First-principles data

an O vacancy near the interface of HfO2/SiO2 on the (001) surface of Si (1.1 Å into the amorphous HfO2 from interface 2, the first interface of SiO2 with HfO2, total charge +1, reaction: H in the O vacancy → the vacancy + H on a nearby anion) was studied in HISS (remark: one path at one site in one model; not checked against measurements), where its activation energy of the forward reaction equals 3.27 eV. gaseous ZnEt was studied in PBE0-D3(BJ), where its dipole moment equals 0.60 D, its HOMO level equals -4.97 eV, its computed E_LUMO − E_HOMO equals 2.91 eV, its zero-point vibrational energy (ZPVE) equals 166.1 kJ mol⁻¹, its S⦵(298 K) equals 299 J/(mol K) and its harmonic wavenumber of the most intense infrared absorption equals 1121 cm^-1. Within harmonic transition-state theory on rev-vdW-DF2, CH2CHCH2* → CH2CH* + CH2* on Ni-terminated δ-Ni2Si(100) (b < a < c) (remark: this method missed its lab check on barriers) is found to have a log10 kf(200 °C) in s⁻¹ of 0.1, a log10 kf(300 °C) in s⁻¹ of 2.2, a log10 kf(400 °C) in s⁻¹ of 3.8 and a log10 of the reverse reaction rate per site in s⁻¹ at unit coverages and 300 °C of 9.5. Within scalar-relativistic PBE0, an isolated neutral Li–Nb atom pair (lowest potential curve found, separated-atom asymptote set to zero) (remark: not checked against measurements) is found to have an interatomic potential at 1.4 Å of 5.612 eV, an interatomic potential at 1.5 Å of 4.074 eV, an interatomic potential at 1.6 Å of 2.637 eV, an interatomic potential at 1.8 Å of 0.894 eV, an interatomic potential at 2 Å of -0.004 eV and an interatomic potential at 2.2 Å of -0.444 eV.